First-principles data

The etch step (*O)3SiH + H2O(g) → (*O)3Si(OH) + H2(g) (H2O replacing H) on hydroxylated (101) face of α-cristobalite (SiO2) bearing 4.9 Q³ silanols per nm² (periodic slab with a lateral area of 1.63 nm²) was studied in r²SCAN+rVV10, where its ZPE(TS) − ZPE(adsorbed reactant) equals -0.13 eV, its change in zero-point energy from the separated reactants to the transition state equals -0.02 eV, its ΔZPE for reactant adsorption equals 0.1 eV and its ZPE contribution to the overall reaction energy (reactants and products both separated) equals -0.15 eV.